DFT results

Y6P2SeS3 [C2/m]
functional: r2SCAN
elastic constant (C44): 92.1 GPa
elastic constant (C55): 48.8 GPa
elastic constant (C66): 44.7 GPa
elastic constant (C15): 21.6 GPa
elastic constant (C25): -11.3 GPa
elastic constant (C35): -8.3 GPa

UPt3 [P63/mmc]
functional: r2SCAN
reflectance (450 nm): 48 %
reflectance (550 nm): 50 %
reflectance (633 nm): 49 %
reflectance (650 nm): 49 %